Simulation summary

Hg2Zn4S3Se3 [P3m1] by PET-OMAD-S (machine-learned potential) -> lowest optical phonon at the zone centre (negative if imaginary) 21.48 cm⁻¹